Calculated properties

Calculations on an In atom (bonded to 5 O; to 6 O without the defect; 2.54 Å from the defect) at an O vacancy holding one H (charge -1; as H on metal; the missing O was bonded to 2 In and 1 Ga; nearest metals Zn at 1.7 Å, In at 2.0 Å, In at 2.5 Å, Zn at 3.0 Å and Ga at 3.5 Å) in a-InGaZnO4 (cooling rate 270 K/ps) with HSE06 on r2SCAN geometries (remark: such values missed their lab check, which had only other elements; a learned potential made the glass; it may ionize in a larger cell; metals trap two of the electrons, and in HSE06 such forms are almost never as stable as charge +1) yield a quadrupole coupling constant C_Q of ¹¹⁵In of 222 MHz.